amorphous In-Ga-Zn oxide (In:Ga:Zn = 10:1:1), O atom (bonded to 4 In; 3.19 Å from the defect) at an O vacancy holding two H (charge +2; as one H on metal and a hydroxyl; the missing O was bonded to 2 In, 1 Ga and 1 Zn; nearest metals In at 2.1 Å, Zn at 2.2 Å, In at 2.2 Å, Ga at 2.4 Å and Ga at 3.7 Å) / r2SCAN (remark: not checked against measurements; a learned potential made the glass; without the cell's charged background, about 0.2 eV higher per unit of positive charge; with the core hole its sign may differ) / initial-state O 1s core-level binding energy shift relative to the O average in the defect-free film 0.42 eV / initial-state ΔBE(O 1s) vs. the same atom without the defect -0.02 eV
amorphous In-Ga-Zn-O (In:Ga:Zn = 1:1:2), O atom (bonded to 1 Ga and 2 Zn; 2.82 Å from the defect) at an O vacancy holding two H (charge 0; as two H on metals; the missing O was bonded to 2 In and 2 Zn; nearest metals Zn at 2.1 Å, Zn at 2.2 Å, In at 2.2 Å, In at 2.5 Å and Zn at 3.5 Å) / r2SCAN (remark: not checked against measurements; a learned potential made the glass; with the core hole its sign may differ) / initial-state O 1s core-level binding energy shift relative to the O average in the defect-free film -0.29 eV / initial-state ΔBE(O 1s) vs. the same atom without the defect -0.01 eV
amorphous In-Ga-Zn-O (In:Ga:Zn = 1:4:1), O atom (bonded to 2 Ga and 1 Zn; 3.63 Å from the defect) at an O vacancy holding two H (charge +2; as one H on metal and a hydroxyl; the missing O was bonded to 1 In and 2 Ga; nearest metals Ga at 1.6 Å, Ga at 2.0 Å, In at 2.6 Å, Ga at 3.2 Å and Ga at 3.3 Å) / r2SCAN (remark: not checked against measurements; a learned potential made the glass; without the cell's charged background, about 0.2 eV higher per unit of positive charge; with the core hole its sign may differ) / initial-state O 1s core-level binding energy shift relative to the O average in the defect-free film 0.10 eV / initial-state ΔBE(O 1s) vs. the same atom without the defect 0.23 eV
amorphous InGaZnO4 of low density (5.53 g/cm³), O atom (bonded to 2 In, 1 Ga and 1 Zn; 3.28 Å from the defect) at an O vacancy holding one H (charge -1; as H on metal; the missing O was bonded to 3 In and 1 Ga; nearest metals Ga at 2.0 Å, In at 2.2 Å, In at 2.3 Å, In at 2.7 Å and In at 3.0 Å) / r2SCAN (remark: not checked against measurements; a learned potential made the glass; metals trap two of the electrons, and in HSE06 such forms are almost never as stable as charge +1; without the cell's charged background, about 0.2 eV higher per unit of positive charge; with the core hole its sign may differ) / initial-state O 1s core-level binding energy shift relative to the O average in the defect-free film 0.39 eV / initial-state ΔBE(O 1s) vs. the same atom without the defect 0.06 eV
amorphous In-Ga-Zn-O (In:Ga:Zn = 1:2:1), O atom (bonded to 2 Ga and 1 Zn; 2.83 Å from the defect) at an O vacancy (charge +2; the missing O was bonded to 1 In, 2 Ga and 1 Zn; nearest metals Ga at 2.4 Å, Zn at 2.5 Å, In at 2.5 Å, Ga at 2.8 Å and Ga at 3.6 Å) / r2SCAN (remark: not checked against measurements; a learned potential made the glass; without the cell's charged background, about 0.2 eV higher per unit of positive charge; with the core hole its sign may differ) / initial-state O 1s core-level binding energy shift relative to the O average in the defect-free film 0.24 eV / initial-state ΔBE(O 1s) vs. the same atom without the defect 0.14 eV
amorphous Ga-Zn-O with Ga:Zn = 1:1, O atom (bonded to 2 Ga and 1 Zn; 2.93 Å from the defect) at an O vacancy (charge 0; the missing O was bonded to 2 Ga and 2 Zn; nearest metals Ga at 1.4 Å, Ga at 1.6 Å, Zn at 2.3 Å, Zn at 2.8 Å and Zn at 2.9 Å) / r2SCAN (remark: not checked against measurements; a learned potential made the glass; with the core hole its sign may differ) / initial-state O 1s core-level binding energy shift relative to the O average in the defect-free film -0.22 eV / initial-state ΔBE(O 1s) vs. the same atom without the defect -0.23 eV
amorphous In-Ga oxide (In:Ga = 1:5), O atom (bonded to 1 In and 3 Ga; 2.78 Å from the defect) at an O vacancy (charge 0; the missing O was bonded to 1 In and 2 Ga; nearest metals In at 1.5 Å, Ga at 1.8 Å, Ga at 2.5 Å, Ga at 3.4 Å and Ga at 3.7 Å) / r2SCAN (remark: not checked against measurements; a learned potential made the glass; with the core hole its sign may differ) / initial-state O 1s core-level binding energy shift relative to the O average in the defect-free film -0.37 eV / initial-state ΔBE(O 1s) vs. the same atom without the defect -0.39 eV
amorphous In-Ga-Zn-O (In:Ga:Zn = 3:1:2), O atom (bonded to 2 In, 1 Ga and 1 Zn; 3.80 Å from the defect) at interstitial H (charge -1; as a hydroxyl; nearest metals In at 2.6 Å, In at 2.6 Å, Ga at 2.7 Å, Zn at 2.8 Å and In at 3.1 Å) / r2SCAN (remark: not checked against measurements; a learned potential made the glass; it may ionize in a larger cell; metals trap two of the electrons, and in HSE06 such forms are almost never as stable as charge +1; without the cell's charged background, about 0.2 eV higher per unit of positive charge; with the core hole its sign may differ) / initial-state O 1s core-level binding energy shift relative to the O average in the defect-free film -0.18 eV / initial-state ΔBE(O 1s) vs. the same atom without the defect -0.31 eV
amorphous In-Ga-Zn-O (In:Ga:Zn = 1:1:4), O atom (bonded to 1 In and 3 Zn; 3.70 Å from the defect) at interstitial H (charge +1; as a hydroxyl; nearest metals Zn at 2.4 Å, Zn at 2.4 Å, Zn at 2.5 Å, Zn at 2.7 Å and Zn at 2.8 Å) / r2SCAN (remark: not checked against measurements; a learned potential made the glass; without the cell's charged background, about 0.2 eV higher per unit of positive charge; with the core hole its sign may differ) / initial-state O 1s core-level binding energy shift relative to the O average in the defect-free film 0.17 eV / initial-state ΔBE(O 1s) vs. the same atom without the defect -0.01 eV
amorphous In-Ga-Zn-O (In:Ga:Zn = 2:1:3), O atom (neighbours Ga at 1.87 Å (which has 4 O), Zn at 1.91 Å (5 O), Zn at 2.15 Å (3 O), In at 2.37 Å (5 O); 3.12 Å from the defect) at an O vacancy holding one H (charge -1; as H on metal; the missing O was bonded to 2 In, 1 Ga and 1 Zn; nearest metals In at 2.1 Å, Zn at 2.1 Å, Ga at 2.1 Å, In at 2.2 Å and Zn at 3.3 Å) / r2SCAN (remark: not checked against measurements; a learned potential made the glass; metals trap two of the electrons, and in HSE06 such forms are almost never as stable as charge +1; includes a lasting rearrangement of the glass; without the cell's charged background, about 0.2 eV higher per unit of positive charge; with the core hole its sign may differ) / initial-state O 1s core-level binding energy shift relative to the O average in the defect-free film 0.22 eV / initial-state ΔBE(O 1s) vs. the same atom without the defect 0.49 eV
amorphous In-Ga-Zn-O (In:Ga:Zn = 2:1:1), O atom (bonded to 2 In and 2 Zn; 3.28 Å from the defect) at an O vacancy (charge +2; the missing O was bonded to 4 In; nearest metals In at 2.1 Å, In at 2.5 Å, In at 2.6 Å, In at 2.7 Å and Zn at 3.6 Å) / r2SCAN (remark: not checked against measurements; a learned potential made the glass; without the cell's charged background, about 0.2 eV higher per unit of positive charge; with the core hole its sign may differ) / initial-state O 1s core-level binding energy shift relative to the O average in the defect-free film 0.48 eV / initial-state ΔBE(O 1s) vs. the same atom without the defect 0.33 eV
amorphous In-Ga-Zn-O (In:Ga:Zn = 4:2:3), O atom (bonded to 4 In; 3.21 Å from the defect) at an O vacancy holding two H (charge +2; as one H on metal and a hydroxyl; the missing O was bonded to 3 In and 1 Zn; nearest metals In at 2.0 Å, Zn at 2.1 Å, In at 2.3 Å, In at 2.7 Å and Ga at 3.1 Å) / r2SCAN (remark: not checked against measurements; a learned potential made the glass; without the cell's charged background, about 0.2 eV higher per unit of positive charge; with the core hole its sign may differ) / initial-state O 1s core-level binding energy shift relative to the O average in the defect-free film 0.80 eV / initial-state ΔBE(O 1s) vs. the same atom without the defect 0.45 eV
amorphous In-Ga-Zn-O (In:Ga:Zn = 3:2:1), O atom (bonded to 1 In and 2 Ga; 2.74 Å from the defect) at interstitial H (charge +1; as a hydroxyl; nearest metals Ga at 2.4 Å, In at 2.6 Å, Zn at 2.6 Å, Ga at 2.8 Å and In at 3.1 Å) / r2SCAN (remark: not checked against measurements; a learned potential made the glass; without the cell's charged background, about 0.2 eV higher per unit of positive charge; with the core hole its sign may differ) / initial-state O 1s core-level binding energy shift relative to the O average in the defect-free film -0.49 eV / initial-state ΔBE(O 1s) vs. the same atom without the defect 0.10 eV
amorphous In-Ga-O with In:Ga = 3:1, O atom (bonded to 2 In and 1 Ga; 3.42 Å from the defect) (the higher in shift of 2 such) at interstitial H (charge +1; as a hydroxyl; nearest metals In at 2.5 Å, In at 2.7 Å, In at 2.7 Å, Ga at 2.8 Å and Ga at 2.9 Å) / r2SCAN (remark: not checked against measurements; a learned potential made the glass; includes a lasting rearrangement of the glass; without the cell's charged background, about 0.2 eV higher per unit of positive charge; with the core hole its sign may differ) / initial-state O 1s core-level binding energy shift relative to the O average in the defect-free film 0.14 eV / initial-state ΔBE(O 1s) vs. the same atom without the defect -0.12 eV
amorphous In-Ga-Zn-O (In:Ga:Zn = 1:3:2), O atom (bonded to 1 Ga and 2 Zn; 2.69 Å from the defect) at interstitial H (charge -1; as a hydroxyl; nearest metals Ga at 2.3 Å, Zn at 2.5 Å, Ga at 2.8 Å, Zn at 2.8 Å and Ga at 2.9 Å) / r2SCAN (remark: not checked against measurements; a learned potential made the glass; metals trap two of the electrons, and in HSE06 such forms are almost never as stable as charge +1; without the cell's charged background, about 0.2 eV higher per unit of positive charge; with the core hole its sign may differ) / initial-state O 1s core-level binding energy shift relative to the O average in the defect-free film -0.68 eV / initial-state ΔBE(O 1s) vs. the same atom without the defect 0.04 eV
amorphous In-Zn-O with In:Zn = 1:5, O atom (neighbours Zn at 1.88 Å (which has 4 O), Zn at 1.93 Å (4 O), In at 2.07 Å (5 O); 3.32 Å from the defect) at an O vacancy (charge 0; the missing O was bonded to 3 In; nearest metals In at 1.8 Å, In at 1.9 Å, In at 2.3 Å, Zn at 3.1 Å and Zn at 3.2 Å) / r2SCAN (remark: not checked against measurements; a learned potential made the glass; with the core hole its sign may differ) / initial-state O 1s core-level binding energy shift relative to the O average in the defect-free film -0.40 eV / initial-state ΔBE(O 1s) vs. the same atom without the defect 0.17 eV
amorphous In-Zn-O with In:Zn = 5:1, O atom (bonded to 3 In and 1 Zn; 3.88 Å from the defect) at an O vacancy holding two H (charge +2; as one H on metal and a hydroxyl; the missing O was bonded to 4 In and 1 Zn; nearest metals Zn at 2.0 Å, In at 2.3 Å, In at 2.6 Å, In at 2.7 Å and In at 2.8 Å) / r2SCAN (remark: not checked against measurements; a learned potential made the glass; without the cell's charged background, about 0.2 eV higher per unit of positive charge; with the core hole its sign may differ) / initial-state O 1s core-level binding energy shift relative to the O average in the defect-free film 0.46 eV / initial-state ΔBE(O 1s) vs. the same atom without the defect 0.13 eV
amorphous In-Ga-Zn-O (In:Ga:Zn = 3:1:1), O atom (bonded to 3 In and 1 Zn; 3.17 Å from the defect) at an O vacancy holding one H (charge -1; as H on metal; the missing O was bonded to 3 In and 1 Ga; nearest metals Ga at 1.7 Å, In at 2.4 Å, In at 2.6 Å, In at 2.9 Å and In at 3.4 Å) / r2SCAN (remark: not checked against measurements; a learned potential made the glass; it may ionize in a larger cell; metals trap two of the electrons, and in HSE06 such forms are almost never as stable as charge +1; includes a lasting rearrangement of the glass; without the cell's charged background, about 0.2 eV higher per unit of positive charge; with the core hole its sign may differ) / initial-state O 1s core-level binding energy shift relative to the O average in the defect-free film -0.47 eV / initial-state ΔBE(O 1s) vs. the same atom without the defect -0.49 eV
amorphous Ga2O3, O atom (bonded to 3 Ga; 2.21 Å from the defect) at an O vacancy (charge 0; the missing O was bonded to 3 Ga; nearest metals Ga at 1.4 Å, Ga at 1.5 Å, Ga at 2.3 Å, Ga at 3.2 Å and Ga at 3.6 Å) / r2SCAN (remark: not checked against measurements; a learned potential made the glass; with the core hole its sign may differ) / initial-state O 1s core-level binding energy shift relative to the O average in the defect-free film -0.24 eV / initial-state ΔBE(O 1s) vs. the same atom without the defect 0.39 eV
amorphous In-Ga-Zn oxide (In:Ga:Zn = 1:3:6), O atom (bonded to 1 In and 2 Zn; to 1 In and 3 Zn without the defect; 3.48 Å from the defect) at an O vacancy holding two H (charge +2; as one H on metal and a hydroxyl; the missing O was bonded to 1 In, 1 Ga and 2 Zn; nearest metals Ga at 1.9 Å, Zn at 2.0 Å, Zn at 2.2 Å, In at 3.1 Å and Ga at 3.5 Å) / r2SCAN (remark: not checked against measurements; a learned potential made the glass; without the cell's charged background, about 0.2 eV higher per unit of positive charge; with the core hole its sign may differ) / initial-state O 1s core-level binding energy shift relative to the O average in the defect-free film 0.53 eV / initial-state ΔBE(O 1s) vs. the same atom without the defect 0.06 eV
amorphous In-Ga-O with In:Ga = 2:1, O atom (bonded to 2 In and 1 Ga; 3.46 Å from the defect) at an O vacancy holding two H (charge +2; as one H on metal and a hydroxyl; the missing O was bonded to 3 In and 1 Ga; nearest metals In at 2.1 Å, Ga at 2.1 Å, In at 2.4 Å, In at 2.6 Å and In at 3.3 Å) / r2SCAN (remark: not checked against measurements; a learned potential made the glass; without the cell's charged background, about 0.2 eV higher per unit of positive charge; with the core hole its sign may differ) / initial-state O 1s core-level binding energy shift relative to the O average in the defect-free film -0.43 eV / initial-state ΔBE(O 1s) vs. the same atom without the defect 0.07 eV
amorphous In-Zn-O with In:Zn = 1:1, O atom (bonded to 3 In and 1 Zn; 3.49 Å from the defect) at an O vacancy (charge 0; the missing O was bonded to 3 In and 1 Zn; nearest metals In at 2.0 Å, In at 2.4 Å, Zn at 2.6 Å, In at 2.8 Å and Zn at 3.4 Å) / r2SCAN (remark: not checked against measurements; a learned potential made the glass; with the core hole its sign may differ) / initial-state O 1s core-level binding energy shift relative to the O average in the defect-free film -0.22 eV / initial-state ΔBE(O 1s) vs. the same atom without the defect 0.05 eV
amorphous In-Ga-Zn oxide (In:Ga:Zn = 4:1:1), O atom (bonded to 2 In, 1 Ga and 1 Zn; 2.96 Å from the defect) at an O vacancy holding one H (charge +1; as H on metal; the missing O was bonded to 1 In and 2 Ga; nearest metals Ga at 1.8 Å, In at 2.3 Å, Ga at 2.7 Å, In at 3.6 Å and In at 3.6 Å) / r2SCAN (remark: not checked against measurements; a learned potential made the glass; without the cell's charged background, about 0.2 eV higher per unit of positive charge; with the core hole its sign may differ) / initial-state O 1s core-level binding energy shift relative to the O average in the defect-free film 0.35 eV / initial-state ΔBE(O 1s) vs. the same atom without the defect -0.04 eV
amorphous In2O3, O atom (bonded to 4 In; 3.59 Å from the defect) at an O vacancy holding one H (charge -1; as H on metal; the missing O was bonded to 3 In; nearest metals In at 1.4 Å, In at 1.9 Å, In at 2.3 Å, In at 3.1 Å and In at 3.8 Å) / r2SCAN (remark: not checked against measurements; a learned potential made the glass; metals trap two of the electrons, and in HSE06 such forms are almost never as stable as charge +1; without the cell's charged background, about 0.2 eV higher per unit of positive charge; with the core hole its sign may differ) / initial-state O 1s core-level binding energy shift relative to the O average in the defect-free film -0.16 eV / initial-state ΔBE(O 1s) vs. the same atom without the defect -0.08 eV